SevenNet-0 (machine-learned potential) predicts that SnInSeS [No. 160] has a softest optical mode frequency at q = 0 (negative if unstable) of 27.15 cm-1. DFT-PBEsol gives Ca$_{2}$Al$_{2}$S$_{5}$ [No. 46] a softest optical mode frequency at q = 0 (negative if unstable) of 55.14 cm-1, a mean electronic dielectric constant ε$_{∞}$ of 5.813 and a n$_{∞}$ (orientational average) of 2.411.